r2SCAN-D4/SMD//B3LYP-D4 gives the aqueous cleavage of the Si-H bond of SiH-H on an edge of a ten-atom cage cut from silicon and capped with H, as on a (100) face (a cluster model of silicon) by OH⁻ (3 additional explicit H₂O, etchant at 1 mol L⁻¹, associative reaction path) (remark: this method missed its lab check; in ωB97M-V/SMD it lies below a neighboring minimum, so is no barrier from that side) a Gibbs free energy change at 25 °C from the isolated reactants to the third transition state (transfer of hydrogen) of 34.9 kJ/mol.

r2SCAN-D4/SMD//B3LYP-D4 predicts that the breaking of the Si-Si bond in SiH<sub>2</sub>-SiH<sub>2</sub> by HF<sub>2</sub>⁻ in water (amorphous silicon modeled as the ring SiH<sub>2</sub>(SiH<sub>2</sub>)<sub>3</sub>) (3 additional explicit H₂O, etchant at 1 mol L⁻¹, associative reaction path) (remark: this method missed its lab check; no saddle was found, so a constrained structure stands in for it) has a free energy of TS3 with respect to the isolated reactants at 25 °C for Si–F bond formation with 2 hydrogen transfers of 39.5 kJ/mol.

LC-ωPBE-D3(BJ)/SMD//B3LYP-D4 gives the H<sub>3</sub>PO<sub>4</sub>-mediated splitting of the Sn–O bond in the Sn(OH)<sub>3</sub>-OSi(OH)<sub>3</sub> cluster model of tin silicate in aqueous media (3 extra explicit H2O, [etchant] = 1 M, incoming ligand coordinates to the metal first) (remark: this method missed its lab check; the vibrations don't confirm a saddle; includes the metal's uptake of water; the metal may hold too few waters; forms with a further bridge, which can be much lower, were left out) a ΔG(TS3, Sn–O cleavage) vs. separated reactants at 25 °C of -17.2 kJ/mol.

r2SCAN-D4/SMD//B3LYP-D4 gives Si–O scission by HF(aq) in the SiF<sub>3</sub>-OAs(OH)<sub>2</sub> cluster representing As-doped oxide (3 additional explicit H₂O, etchant at 1 mol L⁻¹, associative reaction path) (remark: this method missed its lab check; in ωB97M-V/SMD it lies below a neighboring minimum, so is no barrier from that side) a Gibbs free energy change at 25 °C from the isolated reactants to the third transition state (transfer of hydrogen) of -6.8 kJ/mol and a G(TS4) − G(separated reactants) for H transfer at 25 °C of -3.5 kJ/mol.

LC-ωPBE-D3(BJ)/SMD//B3LYP-D4 predicts that the oxidation of the Ga–P bond in the GaP cluster model Ga(OH)<sub>2</sub>(H<sub>2</sub>O)-PH<sub>2</sub> by H<sub>2</sub>O<sub>2</sub> in aqueous solution (3 more waters included explicitly, 1 mol dm⁻³ etchant, oxidation proceeds stepwise) (remark: this method missed its lab check; in ωB97M-V/SMD it lies below a neighboring minimum, so is no barrier from that side; includes the metal's uptake of water; the metal may hold too few waters) has a ΔG(TS3, Ga–P cleavage) vs. separated reactants at 25 °C of -313.6 kJ/mol.

LC-ωPBE-D3(BJ)/SMD//B3LYP-D4 gives the aqueous cleavage of the Si-Si bond of SiH(OH)-SiH2 in the ring SiH(OH)(SiH2)4 (a cluster model of amorphous silicon) by HF (3 additional explicit H₂O, etchant at 1 mol L⁻¹, associative reaction path) (remark: this method missed its lab check; in ωB97M-V/SMD it lies below a neighboring minimum, so is no barrier from that side) a Gibbs free energy change at 25 °C from the isolated reactants to the third transition state (transfer of hydrogen) of 63.6 kJ/mol.

LC-ωPBE-D3(BJ)/SMD//B3LYP-D4 gives the aqueous cleavage of the B-N bond of B(OH)2-NHB(NH2)2 (a cluster model of boron nitride) by acid hydrolysis with H3O⁺ (3 additional explicit H₂O, etchant at 1 mol L⁻¹, associative reaction path) (remark: this method missed its lab check; in ωB97M-V/SMD it lies below a neighboring minimum, so is no barrier from that side) a ΔG(TS3, B–N cleavage) vs. separated reactants at 25 °C of 13.5 kJ/mol.

ωB97M-V/C-PCM//B3LYP-D4 predicts that HF-mediated In–Sb bond scission in the InSb model cluster InCl<sub>2</sub>(H<sub>2</sub>O)-SbH<sub>2</sub> in water (3 extra explicit H2O, [etchant] = 1 M, incoming ligand coordinates to the metal first) (remark: this method missed its lab check; the vibrations don't confirm a saddle; includes the metal's uptake of water; the metal may hold too few waters) has a ΔG(TS3, In–Sb cleavage) vs. separated reactants at 25 °C of 47.3 kJ/mol.